DFT results

Q: What does r2SCAN+rVV10 shifted to the HSE06 gap give for Rb₂TiSb₂ [Ibam, no. 72]?
A: The refractive index in the long-wavelength limit is 3.19, the electronic contribution to the dielectric constant is 10.2, the refractive index n (λ = 589 nm) is 3.21, the optical birefringence (λ → ∞) is 1.788, the birefringence at 589 nm is 1.692 and the direct-transition absorption onset at α = 1 × 10⁴ cm⁻¹ is 0.69 eV.

Task: estimate the DFT (r2SCAN) result for Fe3Rh2Pd3 [Pmmm].
Answer: shear elastic modulus 65.9 GPa, elastic modulus 177 GPa, Poisson ratio 0.35, calculated density 10.3 g/cm^3, modulus of hydrostatic compression 190 GPa and universal anisotropy 2.3

Q: What does hybrid DFT (HSE06) give for CsMgNpF₆ [Imma, no. 74]?
A: The calculated band gap Eg is 3.84 eV.

Task: estimate the r2SCAN+U result for K₃CaNi₂F₉ [P3̄m1, no. 164].
Answer: calculated minimum direct band gap 5.47 eV

Task: estimate the r2SCAN+rVV10 result for TlAtBr2 [R-3m].
Answer: electron DOS effective mass 1.6 mₑ, Nc at 300 K 5.1e+19 cm⁻³, energy difference between the first and second conduction bands 2.85 eV, valence-band hole effective mass 2.5 mₑ, hole DOS effective mass 5.9 mₑ and effective density of states in the valence band at 300 K 3.6e+20 cm⁻³

Task: estimate the r2SCAN+U shifted to the HSE06 gap result for V₂Si₄O₁₁ [P1̄, no. 2].
Answer: direct-transition absorption onset at α = 1 × 10⁴ cm⁻¹ 3.33 eV, calculated optical absorption onset relative to Eg 0.01 eV, direct-transition absorption onset at α = 10 × 10⁴ cm⁻¹ 5.33 eV, direct contribution to the absorption coefficient at 589 nm 0.00 per μm and ideal solar cell efficiency for a 0.5 μm thick absorber with direct absorption only 0.9 %

Task: estimate the DFT (r2SCAN) result for IrPtZn₄Si₂ [P6̄m2, no. 187].
Answer: Drude plasma energy ħΩ_p 5.17 eV, Fermi-surface rms average of vF 10.4 ×10⁵ m/s, product of electrical resistivity ρ and carrier mean free path λ 21.1 ×10⁻¹⁶ Ω m², min. plasma freq. 1.67 eV, largest intraband plasma frequency 6.22 eV and figure of merit ρλ along the optimal transport axis 14.8 ×10⁻¹⁶ Ω m²

Q: What does DFT (r2SCAN) give for Zn₅Ga₆Al [C2/m, no. 12]?
A: The Zn-3d N(EF) per eV per Zn atom is 0.011, the Ga-4s N(EF) per eV per Ga atom is 0.088, the Ga-4p N(EF) per eV per Ga atom is 0.28 and the Al-3p N(EF) per eV per Al atom is 0.20.

Task: estimate the DFT (r2SCAN) result for TaNb₃Ga₂ [Cmmm, no. 65].
Answer: average interband dielectric loss factor ε″ over the 800–2500 nm band 46

Q: What does DFT (r2SCAN) give for Sc₄CBi₂ [I4/mmm, no. 139]?
A: The volume is 21.9 Å^3/atom.

Q: What does hybrid DFT (HSE06) give for SnBrCl [Pnma, no. 62]?
A: The calculated band gap Eg is 3.40 eV.

Task: estimate the DFT (r2SCAN) result for ZrFe₄Au [F4̄3m, no. 216].
Answer: ε2^inter(3 eV) 13 and ε2^inter(5 eV) 8.8

Q: What does DFT (r2SCAN) give for Ti₆WIn [R3̄m, no. 166]?
A: The W-site Vzz is 15.0 ×10²¹ V/m², the (Vxx − Vyy)/Vzz at the W site is 0.00, the In-site Vzz is 0.50 ×10²¹ V/m², the (Vxx − Vyy)/Vzz at the In site is 0.00, the In quadrupolar coupling magnitude is 9.43 MHz and the In NQR frequency ν_NQR (highest line) is 1.57 MHz.

Task: estimate the DFT (r2SCAN) result for Y₃Cu₄Au₂ [C2/m, no. 12].
Answer: colour parameter L* 86, CIE 1976 a* coordinate 0.00, b* 27 and chroma (C*ab) 27

Task: estimate the DFT (r2SCAN) result for La₃AuZn₂ [P4/mmm, no. 123].
Answer: elastic constant C11 87.1 GPa, elastic constant C12 42.2 GPa, elastic constant C13 41.6 GPa, elastic constant C33 79.9 GPa, elastic constant C44 28.1 GPa and elastic constant C66 34.0 GPa

Q: What does DFT (r2SCAN) give for Sc3PtAl3Si2 [P-62m]?
A: The bulk modulus B0 is 119 GPa.